| formula | symmetry | functional | result |
|---|---|---|---|
| CsCl-type thorium monoselenide | - | r2SCAN meta-GGA | minimum over directions of the r2SCAN phonon-limited resistivity ρ at 300 K 5.75 μΩ cm; r2SCAN electrical resistivity anisotropy ratio (max/min) 1; r2SCAN electron-phonon resistivity at 77 K in the Ziman approximation 1.03 μΩ cm; temperature coefficient of resistivity (TCR) due to electron-phonon scattering at 300 K, calculated with r2SCAN 0.35 % per K; electron momentum relaxation time at 300 K (Drude model) 35.7 fs; r2SCAN plasma frequency 4.88 eV |
| Ti2TcH2 | I4/mmm | r2SCAN meta-GGA | minimum over directions of the r2SCAN phonon-limited resistivity ρ at 300 K 14.09 μΩ cm; r2SCAN electrical resistivity anisotropy ratio (max/min) 1.1; r2SCAN electron-phonon resistivity at 77 K in the Ziman approximation 1.50 μΩ cm; temperature coefficient of resistivity (TCR) due to electron-phonon scattering at 300 K, calculated with r2SCAN 0.413 % per K; Drude relaxation time at 300 K (r2SCAN) 16.8 fs; r2SCAN plasma frequency 4.41 eV |
| Mg2AlB6 | P6/mmm | r2SCAN meta-GGA | minimum over directions of the r2SCAN phonon-limited resistivity ρ at 300 K 4.43 μΩ cm; r2SCAN electrical resistivity anisotropy ratio (max/min) 1.39; r2SCAN electron-phonon resistivity at 77 K in the Ziman approximation 0.09 μΩ cm; temperature coefficient of resistivity (TCR) due to electron-phonon scattering at 300 K, calculated with r2SCAN 0.646 % per K; Drude relaxation time at 300 K (r2SCAN) 24.2 fs; r2SCAN plasma frequency 6.43 eV |
| CaYTe2 | P4/mmm | r2SCAN meta-GGA | minimum over directions of the r2SCAN phonon-limited resistivity ρ at 300 K 25.05 μΩ cm; r2SCAN electrical resistivity anisotropy ratio (max/min) 1.55; r2SCAN electron-phonon resistivity at 77 K in the Ziman approximation 6.93 μΩ cm; temperature coefficient of resistivity (TCR) due to electron-phonon scattering at 300 K, calculated with r2SCAN 0.34 % per K; electron momentum relaxation time at 300 K (Drude model) 8.4 fs; r2SCAN plasma frequency 4.21 eV |
| LaCuSb2 | P4/nmm | r2SCAN meta-GGA | minimum over directions of the r2SCAN phonon-limited resistivity ρ at 300 K 29.02 μΩ cm; r2SCAN electrical resistivity anisotropy ratio (max/min) 11.67; r2SCAN electron-phonon resistivity at 77 K in the Ziman approximation 8.84 μΩ cm; temperature coefficient of resistivity (TCR) due to electron-phonon scattering at 300 K, calculated with r2SCAN 0.343 % per K; Drude relaxation time at 300 K (r2SCAN) 5.2 fs; r2SCAN plasma frequency 4.76 eV |
| HfTiSi2 | Amm2 | r2SCAN meta-GGA | minimum over directions of the r2SCAN phonon-limited resistivity ρ at 300 K 13.76 μΩ cm; r2SCAN electrical resistivity anisotropy ratio (max/min) 1.26; r2SCAN electron-phonon resistivity at 77 K in the Ziman approximation 1.59 μΩ cm; temperature coefficient of resistivity (TCR) due to electron-phonon scattering at 300 K, calculated with r2SCAN 0.404 % per K; Drude relaxation time at 300 K (r2SCAN) 28.3 fs; r2SCAN plasma frequency 3.29 eV |
| LiPtH2 | P4/mmm | r2SCAN meta-GGA | minimum over directions of the r2SCAN phonon-limited resistivity ρ at 300 K 3.16 μΩ cm |
| Li2PdAg2 | R-3m | r2SCAN meta-GGA | minimum over directions of the r2SCAN phonon-limited resistivity ρ at 300 K 2.58 μΩ cm; r2SCAN electrical resistivity anisotropy ratio (max/min) 5.95; r2SCAN electron-phonon resistivity at 77 K in the Ziman approximation 0.61 μΩ cm; temperature coefficient of resistivity (TCR) due to electron-phonon scattering at 300 K, calculated with r2SCAN 0.368 % per K; Drude relaxation time at 300 K (r2SCAN) 27.6 fs; r2SCAN plasma frequency 7.05 eV |
| Pt5InGe | P4/mmm | r2SCAN meta-GGA | minimum over directions of the r2SCAN phonon-limited resistivity ρ at 300 K 15.38 μΩ cm |
| Th3OsGa2Al3 | P-62m | r2SCAN meta-GGA | minimum over directions of the r2SCAN phonon-limited resistivity ρ at 300 K 41.07 μΩ cm; r2SCAN electrical resistivity anisotropy ratio (max/min) 1.78; r2SCAN electron-phonon resistivity at 77 K in the Ziman approximation 10.51 μΩ cm; temperature coefficient of resistivity (TCR) due to electron-phonon scattering at 300 K, calculated with r2SCAN 0.35 % per K; electron momentum relaxation time at 300 K (Drude model) 11.7 fs; r2SCAN plasma frequency 2.68 eV |
| ScWTcOs | P4/nmm | r2SCAN meta-GGA | minimum over directions of the r2SCAN phonon-limited resistivity ρ at 300 K 10.29 μΩ cm; r2SCAN electrical resistivity anisotropy ratio (max/min) 1; r2SCAN electron-phonon resistivity at 77 K in the Ziman approximation 1.34 μΩ cm; temperature coefficient of resistivity (TCR) due to electron-phonon scattering at 300 K, calculated with r2SCAN 0.375 % per K; Drude relaxation time at 300 K (r2SCAN) 45.9 fs; r2SCAN plasma frequency 3.22 eV |
| CsCl-type LiPd | - | r2SCAN meta-GGA | minimum over directions of the r2SCAN phonon-limited resistivity ρ at 300 K 2.71 μΩ cm; r2SCAN electrical resistivity anisotropy ratio (max/min) 1; resistivity due to phonon scattering at 77 K, calculated with Ziman's formula 0.46 μΩ cm; temperature coefficient of resistivity (TCR) due to electron-phonon scattering at 300 K, calculated with r2SCAN 0.38 % per K; Drude relaxation time at 300 K (r2SCAN) 35.2 fs; r2SCAN plasma frequency 7.17 eV |
| Zr2InN MAX phase | - | r2SCAN meta-GGA | minimum over directions of the r2SCAN phonon-limited resistivity ρ at 300 K 30.50 μΩ cm; r2SCAN electrical resistivity anisotropy ratio (max/min) 1.1; r2SCAN electron-phonon resistivity at 77 K in the Ziman approximation 4.01 μΩ cm; temperature coefficient of resistivity (TCR) due to electron-phonon scattering at 300 K, calculated with r2SCAN 0.39 % per K; Drude relaxation time at 300 K (r2SCAN) 11.1 fs; r2SCAN plasma frequency 3.74 eV |
| TiCuGaSi | Pmmm | r2SCAN meta-GGA | minimum over directions of the r2SCAN phonon-limited resistivity ρ at 300 K 8.64 μΩ cm; r2SCAN electrical resistivity anisotropy ratio (max/min) 1.69; resistivity due to phonon scattering at 77 K, calculated with Ziman's formula 1.31 μΩ cm; temperature coefficient of resistivity (TCR) due to electron-phonon scattering at 300 K, calculated with r2SCAN 0.38 % per K; Drude relaxation time at 300 K (r2SCAN) 15.2 fs; r2SCAN plasma frequency 5.47 eV |
| LiOsBe3Si | R3m | r2SCAN meta-GGA | minimum over directions of the r2SCAN phonon-limited resistivity ρ at 300 K 34.02 μΩ cm; r2SCAN electrical resistivity anisotropy ratio (max/min) 1.19; r2SCAN electron-phonon resistivity at 77 K in the Ziman approximation 4.00 μΩ cm; temperature coefficient of resistivity (TCR) due to electron-phonon scattering at 300 K, calculated with r2SCAN 0.428 % per K; Drude relaxation time at 300 K (r2SCAN) 7.1 fs; r2SCAN plasma frequency 4.38 eV |
| Sc2InH2 | I4/mmm | r2SCAN meta-GGA | minimum over directions of the r2SCAN phonon-limited resistivity ρ at 300 K 16.38 μΩ cm; r2SCAN electrical resistivity anisotropy ratio (max/min) 2.52; r2SCAN electron-phonon resistivity at 77 K in the Ziman approximation 3.39 μΩ cm; temperature coefficient of resistivity (TCR) due to electron-phonon scattering at 300 K, calculated with r2SCAN 0.379 % per K; electron momentum relaxation time at 300 K (Drude model) 17.1 fs; r2SCAN plasma frequency 3.74 eV |